Computed values

1. Sc2BiS (space group R-3m, #166): the bands' velocities (r²SCAN, with PBEsol's spin-orbit correction) unscreened plasma frequency (r2SCAN, spin-orbit corrected where applicable) 3.36 eV
2. BeHgGe2As4(121) surface (space group I-4, #82): DFT (r2SCAN) surface energy σ 0.58 J/m2
3. CuV2O6 (copper metavanadate) (space group P-1, #2): r²SCAN+U phonon mean free path at 50% cumulative lattice thermal conductivity at room temperature (BTE, r2SCAN+U) 5.8 nm, four-phonon contribution to the total scattering rate of heat-carrying phonons at room temperature (BTE, r2SCAN+U) 17.1 %
4. Y2Ge2O7 (space group P43212): MPB, on r²SCAN with the gap of HSE06 minimum wavelength for anomalous GVD in a waveguide 581 nm
5. BiInO4 (space group Cmmm, #65): hybrid DFT (HSE06) electron complexity factor (HSE06) 1, m_e* (HSE06, lightest direction) 0.13 m0, HSE06 conduction-band effective mass in the heavy-mass direction 0.20 m0, assured Fermi surface complexity factor for electrons from HSE06 1, assured electron density-of-states effective mass (HSE06) 0.15 m0
6. Hf2Zr2O (space group C2/m): DFT (PBEsol) K_0 137 GPa
7. B2 MgAg(210) surface: DFT (r2SCAN) surface energy σ 1.08 J/m2
8. In2Se5 (space group C2/m, #12): r²SCAN with independent particles and HSE06's gap, where absorption reaches 1 per μm (remark: by direct transitions alone, 0.40 eV above the indirect gap) photon energy at α = 1 × 10⁴ cm⁻¹ 1.83 eV
9. Ca3UO6 (space group R-3): r²SCAN+rVV10 K_0 106 GPa
10. Y2InSn3 (space group Amm2): r²SCAN, from the Fermi surface directionally averaged Drude plasma energy 4.58 eV
11. SrCaGe (space group Pnma): HSE06 with spin-orbit coupling where it matters, at 300 K HSE06 hole DOS mass 1.27 m0
12. ZrB (zirconium monoboride) (space group R-3m, #166): r²SCAN+D4 E_f -0.77 eV atom⁻¹
13. K2PtC2 (space group P-3m1): hybrid DFT (HSE06) magnetic moment 0.00 μB per atom
14. Sb4Te2Se (space group R-3m, #166): r²SCAN+rVV10 theoretical density 6.28 g/cc, formation energy with respect to competing phases 4 meV per atom, crystal binding energy relative to isolated atoms 2.83 eV atom⁻¹, total density of states (TDOS) at E_F 0.04 per eV per atom
15. InGeSe (space group R-3m, #166): r²SCAN+rVV10 κ_ph ∥ c (300 K, BTE, r2SCAN) 1.93 W/(m K), mean free path above which phonons carry half of the heat at room temperature (Boltzmann transport, r²SCAN) 94.7 nm, proportion of heat-carrying phonon scattering due to four-phonon interactions in an r2SCAN BTE calculation at room temperature 12.8 %
16. Ga4SnSb2Te (space group I-42m, #121): r²SCAN+rVV10 theoretical density 5.50 g/cc, formation energy with respect to competing phases 20 meV per atom, crystal binding energy relative to isolated atoms 3.13 eV atom⁻¹
17. In2VO5 (space group Pnma): r²SCAN+U (remark: without LO-TO splitting) highest Γ-point phonon frequency 795 cm^-1
18. Co2ZnGa (space group I4/mmm, #139): DFT (r2SCAN) atomic volume 11.7 Å^3/atom
19. RbLiCeO3 (space group Cmcm, #63): TASK excess of the minimum direct energy gap over E_g (DFT, TASK functional) 0.09 eV
20. beta1-Cu3Al (space group Fm-3m, #225): DFT (r2SCAN) electron–phonon coupling constant times mean square phonon energy in r2SCAN 111 meV², ω_log (r2SCAN) 12.1 meV
21. AlSi3C3N (space group Pm), (011) surface: DFT (r2SCAN) (remark: may be polar) surface energy σ 2.66 J/m2
22. HgGaSbTe (space group R3m, #160): Boltzmann equation in r²SCAN relative coherence contribution to the lattice thermal conductivity at room temperature (BTE, r2SCAN) 3.54 %, r2SCAN Boltzmann-equation mean phonon linewidth relative to frequency at room temperature 3.87 %
23. LaNi2GeAs (space group P4/nmm, #129): DFT (r2SCAN) theoretical density 7.95 g/cc, formation energy with respect to competing phases 35 meV per atom, crystal binding energy relative to isolated atoms 4.84 eV atom⁻¹, total density of states (TDOS) at E_F 0.48 per eV per atom
24. Cd3BeTe4 (space group I-42m, #121), temperature: 300: DFT (r2SCAN) κ_ph ∥ c (300 K, BTE, r2SCAN) 3.85 W/(m K)
25. PtPb (space group P63/mmc): DFT (r2SCAN) shear modulus μ 34 GPa, E 92 GPa
26. Ca3SbN(110) surface (space group Pm-3m, #221): r²SCAN+rVV10 surface energy σ 1.14 J/m2
27. Cu3AsTe4 (space group I-42m, #121): r²SCAN+rVV10 K_0 60 GPa
28. ScV2Al4 (space group I4/mmm), (321) surface: DFT (r2SCAN) vacuum work function 4.03 eV
29. TiNb3C4 (space group R-3m): DFT (r2SCAN) magnetic moment 0.00 μB per atom
30. TbMnO3 (terbium manganite) (space group Pnma, #62), (201) slab: DFT (r2SCAN) (remark: may be polar) surface energy σ 1.36 J/m2
31. GaAlSb2 (space group P-4m2, #115): hybrid DFT (HSE06) calculated direct band gap 1.22 eV, theoretical density 4.85 g/cc, formation energy with respect to competing phases 4 meV per atom
32. OsSbTe (space group P21/c, #14): r²SCAN+rVV10 E_f -0.14 eV atom⁻¹